DFT results

| compound | symmetry | theory | lattice constant a [Å] | lattice constant c [Å] |
|---|---|---|---|---|
| tetragonal Rh3Ni | I4/mmm | r2SCAN | 3.738 | 7.484 |